At the r2SCAN+rVV10 level, a surface W atom (bonded to 10 W, and to Cl and W of the adsorbate; 0.1 Å above the adsorbate-free surface's top heavy atom) beside reacted WOCl4 (split into ClOW (on W) and 3 × Cl (on W)) on bare W(110) (coverage 0.88 per nm²) (remark: other products may be lower) shows a W-W bond length (min) of 2.69 Å, a d_max(W–W) of 3.23 Å, a bond length between surface W and adsorbate Cl of 2.67 Å and a d(W_surf–W_ads) of 2.97 Å.